GW (G0W0@PBE) predicts that Mg₂OsH₆ in No. 225 (+2% biaxial strain in the (111) plane) has a computed band gap Eg of 4.59 eV.
LDA predicts that NaCuCl2 in R-3m has a computed band gap Eg of 1.66 eV.
PBE gives AsGa₂AlN₄ in No. 115 (at 12 GPa) a computed band gap Eg of 0.00 eV.
HSE06@PBE predicts that MgGeO₂ in No. 99 has a computed band gap Eg of 2.26 eV.
B3LYP predicts that La₂YAlO₆ in No. 6 has a computed band gap Eg of 4.97 eV.
HSE06@PBE predicts that BePbF₄ in No. 62 has a computed band gap Eg of 6.63 eV.
LDA gives ZrCo₂ in No. 227 (+1.5% biaxial strain in the (001) plane) a computed band gap Eg of 0.00 eV.
PBE gives Sc₃CoC₄ in No. 71 (+1% biaxial strain in the (001) plane) a computed band gap Eg of 0.00 eV. In experiments on unstrained Sc3CoC4 (Immm), the band gap is 0 eV (a metal, no gap).